Relaxed structures from a DFT study of In on As's site near the interface of HfO2 on In-terminated InAs(001)

They can include metastable forms and reference structures, such as a clean host or a free molecule. Learned potentials proposed many of the starting structures, and made any amorphous part.

A periodic cell (As39H2Hf42In49O95, charge +2), relaxed in r2SCAN:
227
Lattice="12.2171 0 0 0 12.2171 0 -0.5656 0.4822 28.2393" pbc="T T T"
O 0.849 0.775 0.04
In 5.816 3.021 0.001
In 12.028 2.798 0.192
In 8.593 6.897 0.376
In 9.297 11.876 0.425
In 2.856 0.157 0.685
In 2.822 6.536 0.717
As 10.647 8.065 1.471
As 1.252 4.635 1.637
As 7.205 4.903 1.559
As 10.412 1.609 1.834
As 7.367 10.787 1.802
As 4.555 8.052 1.87
As 4.561 1.663 1.968
As 1.315 10.709 2
In 8.503 3.06 2.865
In 11.853 6.29 2.946
In 2.87 3.255 3.242
In 9.059 9.289 3.226
In 12.025 0.111 3.395
In 5.863 6.302 3.356
In 5.979 0.088 3.462
In 2.878 9.27 3.489
As 1.325 1.734 4.848
As 4.318 4.777 4.848
As 1.23 7.62 4.774
As 7.533 7.754 4.822
As 7.49 1.755 4.919
In 10.627 4.817 4.928
As 10.456 10.818 4.871
As 4.429 10.822 4.987
In 12.041 9.255 6.302
In 8.988 0.123 6.422
In 2.832 0.166 6.421
In 5.83 3.239 6.361
In 2.769 6.234 6.405
In 5.97 9.265 6.462
In 12.044 3.052 6.637
In 8.742 6.388 6.704
As 4.349 1.702 7.927
As 4.369 7.735 7.901
As 10.552 7.774 7.946
As 1.357 10.748 7.878
As 10.496 1.533 8.046
As 1.31 4.735 8.026
As 7.324 4.681 8.011
As 7.483 10.805 7.976
In 8.994 3.195 9.445
In 5.862 12.342 9.418
In 2.858 3.199 9.531
In 2.89 9.266 9.476
In -0.162 12.181 9.487
In -0.193 6.282 9.584
In 5.814 6.273 9.551
In 8.99 9.252 9.55
As 1.273 1.625 10.933
As 7.427 1.667 10.854
As 10.406 4.777 11.008
As 4.42 10.784 10.982
As 4.283 4.794 11.082
As 1.344 7.828 11.092
As 7.399 7.754 11.057
As 10.643 10.634 11.066
In 8.92 12.215 12.235
In 11.928 3.161 12.418
In 5.993 3.279 12.37
In 2.835 12.327 12.412
In 8.906 6.259 12.65
In 5.961 9.346 12.644
In 2.774 6.317 12.711
In -0.007 9.318 12.853
As 4.495 1.651 13.701
As 10.209 1.666 13.74
As 1.238 4.557 14.048
As 7.742 10.748 13.996
As 7.339 4.679 14.16
As 10.567 7.629 14.204
As 4.289 7.953 14.195
As 1.509 11.061 14.275
In 6.023 12.341 15.13
In 11.798 0.43 15.34
In 3.107 3.16 15.268
In 8.524 2.708 15.52
In 11.52 5.521 15.528
In 5.6 6.105 15.505
In 9.456 9.352 15.844
In 3.235 9.731 15.965
O 11.073 10.786 16.049
O 10.065 4.126 16.138
O 3.912 4.923 16.065
O 5.152 10.809 16.228
O 6.7 1.702 16.44
O 2.749 1.699 16.632
O -0.134 2.016 16.78
H 8.144 9.336 16.959
O 9.442 1.681 17.191
O 1.567 9.258 17.317
O 10.866 8.374 17.559
O 11.786 5.376 17.691
O 5.619 6.351 17.65
O 8.431 6.554 17.653
Hf -0.247 10.138 17.75
Hf 10.711 3.224 17.837
O 4.133 9.059 17.82
Hf 1.459 1.701 18.028
Hf 3.868 5.314 18.076
Hf 5.685 10.374 18.182
Hf 5.841 1.835 18.271
O 4.698 3.383 18.296
O 0.787 11.951 18.278
Hf 10.234 6.722 18.504
O 7.533 11.406 18.534
O 4.913 12.303 18.487
O 2.28 3.933 18.552
O 10.12 10.906 18.624
O 2.29 6.554 18.698
Hf 9.08 0.504 18.811
Hf 7.076 6.818 19
O 6.902 8.892 19.021
Hf 2.58 8.687 19.091
O 0.113 3.097 19.203
O 9.748 4.608 19.153
O 7.557 2.047 19.264
Hf 0.77 5.177 19.438
O 10.029 2.137 19.649
O 2.59 1.296 19.688
O 0.465 9.631 19.681
Hf 8.639 9.969 19.724
O 2.899 10.61 19.749
O 9.027 7.789 19.863
O 11.759 6.885 19.967
O 4.363 5.134 20.055
O 7.231 5.086 20.082
Hf 3.471 3.241 20.229
O 4.337 7.922 20.184
O 5.333 10.474 20.242
Hf 8.468 3.517 20.323
O 5.048 1.92 20.413
Hf 1.229 11.521 20.407
Hf 4.239 12.146 20.45
O 11.726 12.536 20.561
O 8.983 11.861 20.765
O 2.142 4.933 20.993
Hf 11.543 2.393 21.098
O 1.841 7.874 21.119
O 10.225 9.552 21.241
Hf -0.056 8.429 21.268
O -0.29 4.559 21.379
Hf 3.463 6.529 21.423
O 6.877 7.316 21.468
Hf 5.612 8.92 21.487
O 7.674 9.774 21.691
O 1.236 2.544 21.82
O 2.657 12.182 21.836
O 5.814 12.377 21.881
O 6.978 3.305 22.031
O 9.73 3.251 21.991
O 8.877 5.867 22.042
Hf 8.875 7.969 22.006
Hf 10.576 11.528 22.077
O 0.412 10.478 22.165
O 3.735 2.939 22.272
Hf 6.898 5.326 22.322
O 4.996 5.637 22.53
Hf 5.513 1.991 22.578
O 10.855 7.46 22.644
O 11.202 1.181 22.703
Hf 10.569 5.127 22.794
O 4.223 8.094 22.777
Hf 1.417 4.49 22.879
Hf 7.17 11.426 23.103
Hf 2.327 1.475 23.209
O 5.591 10.143 23.212
O 2.733 5.901 23.334
O 9.045 12.284 23.429
O 0.093 5.677 23.823
Hf 9.855 1.983 23.954
O 8.606 8.079 23.97
O 10.856 10.647 24.038
O 4.09 1.096 24.107
O 6.69 1.074 24.076
O 11.12 3.545 24.113
O 1.012 0.464 24.342
O 1.905 3.184 24.311
O 6.867 5.374 24.346
Hf 0.75 10.626 24.345
Hf 4.526 6.184 24.442
Hf 4.277 9.31 24.541
O 9.837 5.763 24.674
O 0.394 8.623 24.679
O 2.763 10.642 24.718
Hf 10.598 7.867 24.793
O 8.4 3.051 24.874
O 7.756 10.559 24.924
O 5.762 7.861 25.057
O 3.198 7.707 25.249
O 10.629 0.986 25.519
O 4.143 4.598 25.485
Hf 9.603 11.238 25.608
Hf 11.59 4.853 25.699
Hf 7.483 8.623 25.695
Hf 7.031 1.853 25.901
Hf 8.258 4.915 25.856
O 9.71 9.176 26.029
O 5.076 10.52 26.033
Hf 3.948 12.323 25.992
Hf 1.36 7.412 26.074
O 1.373 5.382 26.177
O 11.532 6.865 26.242
Hf 0.326 1.021 26.279
Hf 2.506 3.7 26.271
O 0.257 11.136 26.31
O 2.418 1.441 26.52
O 0.28 3.152 26.532
O 8.186 0.496 26.642
O 8.102 6.794 26.591
O 5.255 1.454 26.724
O 6.944 3.665 26.949
O 10.05 4.366 26.967
H 2.961 6.728 27.373
O 6.919 8.941 27.646
O 10.113 11.239 27.627
O 1.052 8.475 27.733
O 3.557 11.543 27.861
O 3.292 3.996 28.02
In -0.379 10.053 28.107
In 5.185 10.133 28.189

A periodic cell (As39H2Hf42In49O95, charge +3, net moment 1 μB), relaxed in r2SCAN:
227
Lattice="12.2171 0 0 0 12.2171 0 -0.5656 0.4822 28.2393" pbc="T T T"
O 0.8 0.742 0.016
In 11.948 2.745 0.165
In 8.501 6.817 0.384
In 9.313 11.867 0.427
In 2.834 0.162 0.636
In 2.793 6.544 0.732
As 7.11 4.813 1.504
As 10.582 7.894 1.615
As 1.232 4.601 1.66
As 10.347 1.615 1.842
As 7.368 10.774 1.781
As 4.565 1.634 1.923
As 4.548 8.064 1.854
As 1.301 10.711 1.986
In 8.571 3.174 3.02
In 0.028 6.416 3.101
In 2.939 3.252 3.197
In 9.028 9.315 3.243
In 11.98 0.12 3.338
In 5.823 6.267 3.29
In 5.989 0.086 3.424
In 2.932 9.341 3.459
In 9.637 5.654 4.062
As 1.394 1.68 4.757
As 4.332 4.767 4.848
As 7.504 7.732 4.803
As 7.439 1.714 4.898
As 1.366 7.77 4.894
As 10.449 10.838 4.865
As 4.465 10.834 4.976
In 12.034 9.348 6.344
In 2.878 0.165 6.41
In 8.967 0.151 6.394
In 5.845 3.22 6.353
In 2.859 6.247 6.431
In 5.951 9.315 6.511
In 0.155 2.924 6.667
In 8.721 6.549 6.837
As 4.345 1.732 7.937
As 10.503 1.651 7.933
As 4.399 7.758 7.947
As 1.374 10.807 7.899
As 7.35 4.697 7.977
As 1.317 4.81 8.018
As 10.589 7.859 8
As 7.508 10.836 7.991
In 9.021 3.247 9.439
In -0.172 12.278 9.45
In 5.862 12.369 9.421
In 2.861 3.241 9.537
In 2.89 9.3 9.495
In 5.861 6.284 9.566
In 12.007 6.312 9.627
In 9.008 9.308 9.597
As 7.45 1.699 10.827
As 1.279 1.666 10.933
As 10.41 4.796 11.034
As 4.432 10.809 10.989
As 4.301 4.821 11.08
As 1.356 7.848 11.099
As 7.421 7.781 11.074
As 10.667 10.719 11.056
In 8.918 12.252 12.242
In 11.938 3.178 12.44
In 6.004 3.291 12.363
In 2.835 12.349 12.409
In 2.785 6.335 12.723
In 8.907 6.282 12.676
In 5.967 9.365 12.655
In 0.002 9.357 12.85
As 4.509 1.659 13.693
As 10.21 1.689 13.749
As 7.756 10.764 13.993
As 1.256 4.569 14.055
As 7.339 4.69 14.163
As 10.588 7.645 14.2
As 4.299 7.965 14.2
As 1.516 11.084 14.276
In 6.026 12.341 15.131
In 11.79 0.432 15.342
In 3.123 3.159 15.27
In 8.52 2.719 15.527
In 11.531 5.526 15.531
In 5.599 6.11 15.514
In 9.466 9.344 15.853
In 3.235 9.734 15.968
O 11.08 10.782 16.045
O 10.071 4.132 16.136
O 3.917 4.923 16.071
O 5.153 10.807 16.223
O 6.697 1.706 16.439
O 2.755 1.696 16.627
O -0.131 2.012 16.779
H 8.125 9.327 16.931
O 9.442 1.679 17.187
O 1.57 9.251 17.312
O 8.432 6.544 17.649
O 10.862 8.367 17.553
O 11.79 5.37 17.691
O 5.619 6.345 17.657
Hf -0.243 10.132 17.747
Hf 10.714 3.22 17.834
O 4.135 9.05 17.819
Hf 1.464 1.697 18.024
Hf 3.871 5.304 18.085
Hf 5.689 10.363 18.177
Hf 5.84 1.826 18.272
O 4.697 3.373 18.303
O 0.789 11.943 18.273
Hf 10.234 6.712 18.5
O 7.536 11.396 18.529
O 4.916 12.291 18.487
O 2.281 3.921 18.558
O 10.12 10.894 18.618
O 2.291 6.543 18.7
Hf 9.082 0.495 18.805
Hf 7.08 6.809 19.001
O 6.909 8.882 19.012
Hf 2.583 8.674 19.089
O 0.113 3.088 19.201
O 9.747 4.599 19.152
O 7.557 2.034 19.264
Hf 0.771 5.167 19.439
O 10.03 2.127 19.645
O 2.588 1.277 19.686
O 0.467 9.621 19.677
Hf 8.64 9.96 19.721
O 2.901 10.596 19.748
O 9.027 7.774 19.862
O 11.759 6.873 19.963
O 4.36 5.121 20.067
O 7.228 5.072 20.081
Hf 3.467 3.228 20.236
O 4.333 7.908 20.189
O 5.338 10.457 20.238
Hf 8.468 3.504 20.32
O 5.044 1.907 20.418
Hf 1.233 11.514 20.396
Hf 4.242 12.13 20.447
O 11.723 12.521 20.555
O 8.983 11.849 20.76
O 2.138 4.926 21.001
Hf 11.545 2.377 21.092
O 1.838 7.861 21.123
O 10.224 9.539 21.238
Hf -0.059 8.416 21.26
O -0.293 4.543 21.38
Hf 3.458 6.519 21.433
O 6.872 7.303 21.461
Hf 5.608 8.906 21.488
O 7.673 9.759 21.691
O 1.243 2.534 21.808
O 2.659 12.166 21.834
O 5.817 12.359 21.879
O 9.728 3.23 21.991
O 6.977 3.289 22.03
O 8.869 5.85 22.044
Hf 8.872 7.953 22
Hf 10.576 11.512 22.07
O 0.413 10.468 22.163
O 3.737 2.927 22.281
Hf 6.888 5.312 22.308
O 4.99 5.629 22.542
Hf 5.516 1.975 22.576
O 10.85 7.444 22.637
O 11.211 1.163 22.701
Hf 10.564 5.109 22.79
O 4.214 8.085 22.784
Hf 1.41 4.477 22.881
Hf 7.171 11.404 23.098
Hf 2.329 1.461 23.196
O 5.591 10.126 23.216
O 2.733 5.878 23.353
O 9.046 12.265 23.423
O 0.084 5.664 23.822
Hf 9.852 1.963 23.939
O 8.603 8.056 23.969
O 10.855 10.623 24.036
O 6.686 1.05 24.078
O 4.085 1.077 24.109
O 11.117 3.527 24.114
O 1.017 0.444 24.332
O 1.888 3.16 24.313
O 6.855 5.354 24.343
Hf 0.752 10.608 24.326
Hf 4.529 6.159 24.458
Hf 4.278 9.287 24.543
O 9.83 5.743 24.672
O 0.397 8.605 24.675
O 2.763 10.621 24.731
Hf 10.597 7.846 24.781
O 8.399 3.023 24.87
O 7.765 10.535 24.924
O 5.763 7.843 25.062
O 3.204 7.684 25.274
O 10.617 0.964 25.518
O 4.147 4.583 25.531
Hf 9.605 11.206 25.608
Hf 11.58 4.841 25.696
Hf 7.493 8.598 25.695
Hf 8.242 4.892 25.839
Hf 7.042 1.821 25.897
O 9.712 9.146 26.027
O 5.087 10.514 26.027
Hf 3.941 12.302 25.979
Hf 1.351 7.399 26.067
O 1.364 5.374 26.167
O 11.526 6.85 26.238
Hf 0.315 1.012 26.251
Hf 2.48 3.686 26.267
O 0.243 11.13 26.295
O 2.408 1.416 26.532
O 0.271 3.145 26.545
O 8.195 0.463 26.647
O 8.098 6.766 26.595
O 5.248 1.455 26.719
O 6.936 3.641 26.927
O 10.04 4.338 26.963
H 2.928 6.688 27.402
O 1.026 8.461 27.737
O 6.92 8.91 27.653
O 10.094 11.153 27.654
O 3.555 11.525 27.855
O 3.211 3.947 28.043
In 5.191 3.445 28.14
In -0.353 10.063 28.091
In 5.194 10.127 28.17

A periodic cell (As39H2Hf42In49O95, charge +4), relaxed in r2SCAN:
227
Lattice="12.2171 0 0 0 12.2171 0 -0.5656 0.4822 28.2393" pbc="T T T"
O 0.805 0.749 0.01
In 11.944 2.748 0.147
In 8.7 6.978 0.318
In 9.327 11.808 0.412
In 2.863 0.2 0.602
In 2.795 6.535 0.722
As 1.229 4.587 1.638
As 7.435 4.984 1.741
As 10.653 8.012 1.705
As 10.397 1.536 1.815
As 4.559 8.044 1.836
As 7.356 10.779 1.776
As 4.598 1.645 1.96
As 1.361 10.744 1.988
In 8.415 2.822 2.872
In -0.008 6.343 3.108
In 2.935 3.271 3.201
In 8.989 9.381 3.305
In 12.022 0.09 3.382
In 5.818 6.34 3.379
In 2.916 9.288 3.456
In 5.964 12.252 3.465
In 9.342 5.862 3.661
As 1.395 1.706 4.764
As 4.329 4.774 4.855
As 1.318 7.727 4.891
As 7.437 7.857 4.878
As 10.47 10.845 4.904
As 7.403 1.677 4.967
As 4.41 10.816 4.994
In 8.994 0.141 6.446
In 2.856 0.179 6.421
In 5.821 3.246 6.399
In 2.845 6.249 6.445
In 12.031 9.321 6.384
In 5.91 9.378 6.587
In 0.15 2.937 6.682
In 8.763 6.485 6.697
As 1.372 10.802 7.907
As 4.336 1.725 7.95
As 10.515 1.658 7.958
As 7.374 4.711 7.955
As 1.322 4.806 8.033
As 4.382 7.759 7.961
As 10.563 7.809 7.971
As 7.509 10.856 8.034
In 9.015 3.255 9.445
In 5.859 0.169 9.457
In 2.88 9.298 9.518
In -0.172 12.265 9.468
In 2.86 3.237 9.558
In 5.875 6.281 9.554
In 11.999 6.31 9.627
In 9.011 9.271 9.586
As 7.454 1.712 10.844
As 1.275 1.66 10.942
As 10.407 4.796 11.039
As 10.657 10.696 11.049
As 4.427 10.808 11
As 4.309 4.827 11.074
As 1.341 7.846 11.104
As 7.416 7.775 11.076
In 8.922 12.242 12.238
In 11.931 3.175 12.444
In 6.004 3.303 12.374
In 2.831 12.348 12.42
In 2.783 6.333 12.719
In 8.904 6.282 12.681
In 5.965 9.359 12.659
In -0.006 9.354 12.859
As 4.509 1.661 13.69
As 10.205 1.683 13.748
As 7.752 10.764 13.991
As 1.254 4.567 14.051
As 7.34 4.694 14.171
As 10.582 7.645 14.207
As 4.293 7.964 14.198
As 1.509 11.083 14.28
In 6.023 12.343 15.128
In 11.786 0.433 15.343
In 3.12 3.159 15.266
In 8.518 2.717 15.527
In 11.53 5.523 15.527
In 5.593 6.112 15.511
In 9.454 9.354 15.845
In 3.232 9.736 15.964
O 11.071 10.785 16.048
O 10.071 4.128 16.137
O 3.913 4.922 16.071
O 5.153 10.806 16.22
O 6.696 1.706 16.439
O 2.756 1.697 16.627
O -0.133 2.012 16.781
H 8.132 9.335 16.948
O 9.438 1.678 17.192
O 1.567 9.252 17.312
O 8.43 6.541 17.646
O 10.858 8.373 17.561
O 11.787 5.37 17.69
O 5.615 6.343 17.656
Hf -0.247 10.132 17.744
Hf 10.711 3.22 17.834
O 4.133 9.053 17.817
Hf 1.464 1.701 18.02
Hf 3.869 5.302 18.081
Hf 5.689 10.363 18.17
Hf 5.839 1.828 18.269
O 4.693 3.373 18.307
O 0.788 11.946 18.275
Hf 10.233 6.71 18.492
O 7.536 11.394 18.533
O 4.916 12.292 18.485
O 2.278 3.917 18.558
O 10.122 10.905 18.628
O 2.288 6.54 18.7
Hf 9.078 0.498 18.809
Hf 7.077 6.804 18.995
O 6.903 8.877 19.014
Hf 2.58 8.675 19.082
O 0.109 3.091 19.205
O 9.744 4.598 19.155
O 7.553 2.036 19.268
Hf 0.769 5.168 19.434
O 2.581 1.271 19.687
O 10.027 2.127 19.653
O 0.465 9.625 19.677
Hf 8.64 9.956 19.71
O 2.902 10.592 19.753
O 9.026 7.772 19.859
O 11.755 6.871 19.962
O 4.356 5.118 20.069
O 7.221 5.07 20.086
Hf 3.464 3.23 20.233
O 4.333 7.902 20.181
O 5.34 10.458 20.235
Hf 8.467 3.505 20.322
O 5.039 1.908 20.42
Hf 1.236 11.523 20.383
Hf 4.242 12.128 20.442
O 11.716 12.52 20.559
O 8.967 11.845 20.778
O 2.131 4.926 21.002
Hf 11.543 2.377 21.092
O 1.836 7.86 21.119
Hf -0.06 8.413 21.25
O 10.226 9.538 21.239
O -0.299 4.543 21.391
Hf 3.452 6.518 21.424
O 6.872 7.299 21.46
Hf 5.607 8.902 21.472
O 7.675 9.748 21.678
O 1.244 2.538 21.807
O 2.662 12.168 21.835
O 5.819 12.36 21.874
O 9.725 3.223 22.002
O 6.978 3.291 22.036
O 8.868 5.844 22.044
Hf 8.874 7.946 21.985
Hf 10.581 11.511 22.063
O 0.418 10.473 22.163
O 3.739 2.931 22.284
Hf 6.886 5.314 22.307
O 4.989 5.639 22.547
Hf 5.518 1.977 22.57
O 10.848 7.441 22.638
O 11.221 1.163 22.709
Hf 10.559 5.107 22.795
O 4.203 8.095 22.772
Hf 1.403 4.479 22.88
Hf 7.189 11.4 23.05
Hf 2.338 1.469 23.183
O 5.607 10.121 23.209
O 2.724 5.881 23.351
O 9.057 12.26 23.432
O 0.078 5.668 23.831
Hf 9.855 1.964 23.931
O 8.596 8.046 23.958
O 10.868 10.62 24.04
O 4.092 1.078 24.111
O 6.703 1.054 24.066
O 11.114 3.53 24.125
O 1.036 0.451 24.334
O 1.887 3.162 24.317
Hf 0.761 10.614 24.307
O 6.863 5.339 24.352
Hf 4.51 6.155 24.455
Hf 4.28 9.281 24.519
O 9.819 5.741 24.686
O 0.399 8.616 24.678
O 2.78 10.639 24.735
Hf 10.594 7.848 24.773
O 8.414 3.02 24.91
O 7.767 10.538 24.893
O 5.751 7.835 25.052
O 3.194 7.691 25.267
O 10.621 0.961 25.517
O 4.141 4.569 25.514
Hf 7.481 8.615 25.646
Hf 9.606 11.197 25.589
Hf 11.574 4.85 25.699
Hf 8.229 4.896 25.85
Hf 7.064 1.796 25.882
Hf 3.918 12.265 25.944
O 9.687 9.137 26.014
O 5.095 10.505 26.015
Hf 1.346 7.411 26.067
Hf 0.317 1.023 26.235
O 1.36 5.384 26.179
O 11.521 6.862 26.24
Hf 2.472 3.7 26.258
O 0.283 11.145 26.29
O 0.274 3.152 26.54
O 2.423 1.419 26.55
O 8.087 6.775 26.599
O 8.201 12.649 26.643
O 5.259 1.428 26.707
O 6.925 3.619 26.974
O 10.043 4.35 26.985
H 2.934 6.687 27.395
O 6.963 8.96 27.629
O 10.123 11.127 27.64
O 1.034 8.469 27.744
O 3.569 11.525 27.848
O 3.258 3.941 28.031
In 5.165 3.236 28.059
In -0.279 10.121 28.091
In 5.201 10.125 28.151

A periodic cell (As39H2Hf42In49O95, charge +4), relaxed in r2SCAN:
227
Lattice="12.2171 0 0 0 12.2171 0 -0.5656 0.4822 28.2393" pbc="T T T"
O 0.764 0.768 0.016
In 11.896 2.712 0.1
In 8.538 6.845 0.374
In 9.252 11.807 0.416
In 2.852 0.216 0.59
In 2.813 6.628 0.751
As 7.123 4.877 1.516
As 10.588 8.034 1.498
As 1.209 4.561 1.647
As 7.349 10.772 1.833
As 4.609 1.647 1.895
As 10.352 1.62 1.889
As 4.572 8.101 1.9
As 1.346 10.73 1.924
In 8.368 3.066 2.902
In -0.009 6.602 2.909
In 3.013 3.252 3.185
In 5.868 6.308 3.341
In 9.04 9.294 3.26
In 12.03 12.243 3.362
In 5.957 0.103 3.465
In 2.899 9.359 3.478
In 11.486 3.645 3.796
As 1.391 1.709 4.76
As 4.338 4.794 4.848
As 7.491 7.791 4.815
As 7.439 1.73 4.942
As 1.318 7.733 4.873
As 10.441 10.831 4.881
As 4.427 10.854 5.003
In 8.968 0.135 6.428
In 5.83 3.255 6.383
In 2.851 6.255 6.436
In 12.006 9.314 6.362
In 2.886 0.147 6.495
In 5.972 9.3 6.465
In 0.11 2.955 6.736
In 8.694 6.522 6.717
As 4.389 7.783 7.929
As 1.339 10.788 7.909
As 10.488 1.631 7.966
As 4.338 1.755 7.957
As 7.359 4.714 7.973
As 1.328 4.823 8.037
As 10.551 7.797 7.963
As 7.479 10.835 7.991
In 5.858 12.371 9.437
In 9.004 3.255 9.452
In 5.85 6.295 9.549
In 2.887 9.294 9.504
In -0.186 12.261 9.483
In 2.853 3.25 9.572
In 11.99 6.318 9.633
In 8.997 9.282 9.565
As 7.437 1.707 10.837
As 1.264 1.667 10.942
As 10.401 4.799 11.04
As 4.418 10.814 10.992
As 4.3 4.841 11.083
As 7.405 7.785 11.065
As 1.339 7.854 11.099
As 10.637 10.692 11.051
In 8.906 12.243 12.24
In 5.995 3.304 12.372
In 2.824 12.352 12.419
In 11.923 3.18 12.452
In 2.771 6.342 12.726
In 8.892 6.291 12.675
In 5.958 9.366 12.655
In -0.013 9.359 12.858
As 4.498 1.668 13.692
As 10.195 1.685 13.747
As 7.741 10.766 13.995
As 1.247 4.574 14.057
As 7.333 4.699 14.168
As 10.574 7.648 14.202
As 4.287 7.972 14.198
As 1.502 11.087 14.279
In 6.013 12.347 15.13
In 11.779 0.438 15.344
In 3.114 3.167 15.273
In 8.513 2.722 15.527
In 11.522 5.532 15.532
In 5.588 6.118 15.512
In 9.456 9.351 15.852
In 3.227 9.738 15.97
O 11.07 10.788 16.049
O 10.066 4.134 16.136
O 3.908 4.931 16.075
O 5.143 10.812 16.224
O 6.689 1.712 16.436
O 2.76 1.705 16.636
O -0.133 2.018 16.78
H 8.121 9.339 16.939
O 9.438 1.682 17.187
O 1.564 9.258 17.315
O 8.429 6.553 17.648
O 10.856 8.375 17.56
O 11.783 5.376 17.695
O 5.614 6.354 17.657
Hf -0.25 10.136 17.747
Hf 10.71 3.225 17.833
O 4.129 9.053 17.823
Hf 1.461 1.704 18.025
Hf 3.867 5.315 18.087
Hf 5.683 10.368 18.176
Hf 5.833 1.833 18.267
O 4.695 3.386 18.311
O 0.785 11.951 18.276
Hf 10.23 6.718 18.501
O 7.53 11.401 18.532
O 4.91 12.297 18.487
O 2.279 3.929 18.564
O 10.115 10.903 18.626
O 2.284 6.55 18.706
Hf 9.075 0.501 18.804
Hf 7.076 6.818 18.996
O 6.903 8.887 19.013
Hf 2.577 8.681 19.09
O 0.109 3.095 19.204
O 9.739 4.604 19.153
O 7.549 2.041 19.259
Hf 0.767 5.174 19.44
O 10.024 2.132 19.647
O 2.579 1.284 19.692
O 0.463 9.628 19.679
Hf 8.634 9.966 19.72
O 2.898 10.601 19.751
O 9.021 7.779 19.869
O 11.751 6.878 19.968
O 4.356 5.133 20.073
O 7.224 5.083 20.088
Hf 3.468 3.239 20.233
O 4.323 7.916 20.201
O 5.334 10.463 20.241
Hf 8.462 3.507 20.315
O 5.041 1.912 20.417
Hf 1.23 11.524 20.39
Hf 4.238 12.135 20.444
O 11.716 12.527 20.56
O 8.97 11.857 20.77
O 2.134 4.933 21.01
Hf 11.54 2.385 21.09
O 1.83 7.864 21.134
O 10.217 9.547 21.243
Hf -0.065 8.421 21.257
O -0.297 4.552 21.382
Hf 3.449 6.526 21.442
O 6.862 7.313 21.468
Hf 5.598 8.915 21.491
O 7.664 9.764 21.693
O 1.232 2.542 21.82
O 2.656 12.17 21.837
O 5.812 12.364 21.879
O 9.721 3.24 21.991
O 6.973 3.297 22.028
Hf 8.864 7.964 22.003
O 8.858 5.864 22.062
Hf 10.572 11.52 22.065
O 0.412 10.476 22.165
O 3.733 2.929 22.282
Hf 6.876 5.322 22.29
Hf 5.513 1.983 22.569
O 4.981 5.634 22.554
O 10.844 7.454 22.645
O 11.203 1.172 22.703
Hf 10.562 5.125 22.785
O 4.204 8.092 22.798
Hf 1.408 4.481 22.886
Hf 7.169 11.411 23.084
Hf 2.328 1.465 23.189
O 5.59 10.133 23.225
O 2.732 5.878 23.375
O 9.045 12.268 23.439
O 0.082 5.676 23.825
Hf 9.839 1.984 23.922
O 8.602 8.077 23.979
O 10.856 10.623 24.033
O 4.08 1.081 24.113
O 6.687 1.065 24.072
O 11.11 3.543 24.109
O 1.018 0.45 24.338
O 1.904 3.166 24.319
O 6.839 5.367 24.343
Hf 0.753 10.612 24.311
Hf 4.532 6.16 24.472
Hf 4.275 9.29 24.545
O 9.827 5.758 24.677
O 0.401 8.612 24.68
O 2.76 10.626 24.741
Hf 10.592 7.865 24.784
O 8.393 3.045 24.869
O 7.759 10.553 24.925
O 5.761 7.851 25.071
O 3.211 7.684 25.312
O 10.606 0.986 25.51
O 4.154 4.598 25.583
Hf 9.601 11.228 25.581
Hf 11.576 4.854 25.687
Hf 7.486 8.622 25.691
Hf 8.226 4.918 25.815
Hf 7.029 1.844 25.888
O 9.718 9.174 26.037
O 5.092 10.527 26.023
Hf 3.944 12.305 25.969
Hf 1.345 7.405 26.064
Hf 0.296 1.001 26.241
O 1.358 5.381 26.172
O 11.52 6.864 26.243
Hf 2.462 3.688 26.269
O 0.229 11.128 26.292
O 0.27 3.147 26.519
O 2.395 1.405 26.562
O 8.094 6.786 26.593
O 8.175 0.492 26.658
O 5.233 1.487 26.707
O 6.933 3.669 26.925
O 10.039 4.337 26.965
H 2.906 6.598 27.462
O 10.097 11.219 27.636
O 1.035 8.463 27.745
O 6.926 8.939 27.662
O 3.577 11.54 27.861
In 5.176 3.504 28.088
O 3.178 3.931 28.066
In -0.396 10.05 28.072
In 5.196 10.143 28.164
